DFT results

Formula & Symmetry & System & Functional & Remark & Result \\
\hline
AlNi & Pm-3m & Ga_Al defect & RPBE on r²SCAN geometries & not checked against measurements & solution energy (against bulk Ga and bulk Al) 0.60 eV \\
Al3Sc & Pm-3m & C_i defect, most stable site, C next to 4 Al and 2 Sc, C taken from CH4 with release of H2 & r²SCAN+rVV10 on rescaled r²SCAN geometries & not checked against measurements & solution energy (without zero-point energy) 2.18 eV; solution energy (with zero-point energy from r2SCAN) 1.63 eV \\
SiTi & Pnma & carbon trapped by the silicon vacancy, C next to 7 Ti and 2 Si, including the vacancy's formation, C taken from diamond, removed Si referred to the pure element & r²SCAN+rVV10 on rescaled r²SCAN geometries & not checked against measurements & solution energy (without zero-point energy) 2.05 eV \\
interstitially incorporated La in amorphous LaAlO3 & - & charge +3, Fermi level at mid-gap, mean over cells' lowest sites & r²SCAN & not checked against measurements; a learned potential made the glass & solution energy (against bulk La) -4.01 eV; solution energy (against a free La atom) -7.94 eV \\
Si2Ta & P6222 & Ag_Ta defect & RPBE on r²SCAN geometries & not checked against measurements & solution energy (against bulk Ag and bulk Ta) 3.74 eV \\
Ti3SiC2 & P63/mmc & Co on C's site & PBEsol on r²SCAN geometries & not checked against measurements & solution energy (against bulk Co and diamond) 4.32 eV \\
interstitially incorporated Cu in amorphous Sc2O3 & - & charge 0, mean over cells' lowest sites & DD-PBE0 on r²SCAN geometries & not checked against measurements; a learned potential made the glass; charge or spin leaves the guest in some cells & solution energy (against a free Cu atom) -0.59 eV \\
one extra Na atom in a BPSG network with three B and two P to every 14 Si & - & charge +1, Fermi level at mid-gap, mean over cells' lowest sites & r²SCAN+rVV10 on r²SCAN geometries & not checked against measurements; the glass is a bond-switching model & solution energy (against bulk Na) -2.52 eV; solution energy (against a free Na atom) -3.65 eV \\
interstitially incorporated Al in amorphous Al2SiO5 & - & charge +3, Fermi level at mid-gap, mean over cells' lowest sites & DD-PBE0 on r²SCAN geometries & not checked against measurements; a learned potential made the glass & solution energy (against a free Al atom) -6.23 eV \\
amorphous Si40O70 (SiOₓ, x = 1.75) & - & one Ar atom, at one cell's lowest site, centred 3.25 Å from the nearest atom of the undisturbed glass, closest contact Ar to O 3.28 Å & r²SCAN+rVV10 & not checked against measurements; the glass is a bond-switching model & solution energy (from the free gas, negative if bound) -0.26 eV; zero-point correction to the solution energy 0.01 eV \\
interstitially incorporated Hf in amorphous TiN & - & relaxed from the largest voids, mean over sites & PBEsol on r²SCAN geometries & not checked against measurements; a learned potential made the glass; the glass settled further at some sites & solution energy (against bulk Hf) -1.23 eV \\
amorphous SiOₓ (x = 1.75) containing one interstitial Al atom & - & charge 0, mean over cells' lowest sites & PBEsol on r²SCAN geometries & not checked against measurements; the glass is a bond-switching model & solution energy (against bulk Al) 2.23 eV; solution energy (against a free Al atom) -1.57 eV \\